Calculated properties

MgMo2Si2 (space group P4/mbm), molybdenum-site titanium, 1 in 12 by PBEsol → N(E) within ~0.4 eV of EF 0.281 states/eV per atom
Ta5V2C7 (space group R-3m), W substituting for Ta (site 3 of 3), 6.67% W by GAM → N(E) within ~0.4 eV of EF 0.409 states/eV per atom
TiMo7 (space group R-3m), neutral antisite molybdenum on the titanium sublattice, 32-atom cell by PBEsol → N(E) within ~0.4 eV of EF 0.534 states/eV per atom
Sc3Cu2Zn (space group P4/mmm), copper-site palladium, 12.5% Pd by r2SCAN → N(E) within ~0.4 eV of EF 0.695 states/eV per atom